DFT results

| formula | symmetry | case | theory | remark | result |
|---|---|---|---|---|---|
| TaNbPt2 | C2/m | - | hybrid DFT (HSE06) | - | aggregate compressional wave velocity VP 4.875 km/s; transverse elastic wave velocity in the polycrystal 2.542 km/s; ΘD (elastic) 335.6 K |
| HgSnSe | #156 | - | HISS | - | minimum optical phonon frequency ω_min at the Γ point (imaginary modes negative) 55.16 cm^-1 |
| Fe2Pt3Mn | #12 | - | DFT-PBEsol | not the ground state; without LO-TO splitting | highest phonon wavenumber at q = 0 (without LO–TO splitting) 246 cm^-1 |
| ordered AlAs0.4Sb0.6 | #160 | - | DFT-PBEsol | - | transverse elastic wave velocity in the polycrystal 2.807 km/s; ΘD (elastic) 311.6 K |
| famatinite-type Cu3AsSe4 | - | +4.5% shear strain between [110] and [001] | r²SCAN+D4 | - | electronic DOS in a window of about ±0.2 eV centered on the Fermi energy 0.256 states/eV per atom; E_strained − E_unstrained 4.924 meV/atom; shear stress τ 1.647 GPa |
| KN3 | #166 | - | PET-OMat-S+D3(BJ) (machine-learned potential) | - | elastic constant C44 0.68 GPa; Poisson's ratio from the Hill-averaged bulk and shear moduli 0.428; aggregate compressional wave velocity VP 3.685 km/s; transverse elastic wave velocity in the polycrystal 1.309 km/s; ΘD (elastic) 162.3 K |
| LaRhF6 | #148 | - | DFT-PBEsol | without LO-TO splitting | highest phonon wavenumber at q = 0 (without LO–TO splitting) 597 cm^-1 |
| ordered K0.75Rb0.25I | #65 | - | SCAN+rVV10 | doubtful: it includes the strain energy of another functional's geometry | formation energy -1.85 eV/atom |
| Ta10VMo | #12 | - | DFT (r2SCAN) | - | electronic DOS in a window of about ±0.4 eV centered on the Fermi energy 1.206 states/eV per atom |
| HfTiB4 | Pmmm | - | SevenNet-l3i5 (machine-learned potential) | - | formation energy -1.04 eV/atom |
| HfTi2O6 | Cm | - | DFT (r2SCAN) | - | formation energy -3.39 eV/atom |
| AgCuMn2O4 | #187 | - | hybrid DFT (HSE06) | not the ground state | formation energy -1.20 eV/atom |
| Cs2PoI6 | #87 | +4.5% biaxial strain in the (001) plane, other dimensions held | r²SCAN+D3(BJ)-ATM | - | one-third of the trace of the high-frequency dielectric tensor 3.965; orientationally averaged refractive index in the long-wavelength limit 1.991; ne − no 0.007 |
| CsLiTe | #187 | - | MGGAC | - | theoretical direct band gap 3.195 eV |
| BePb4S5 | Immm | - | DFT-PBEsol | - | volume 22.9 Å3/atom |
| HfZr3Ti2N6 | #164 | - | DFT-PBEsol | - | formation energy -1.88 eV/atom |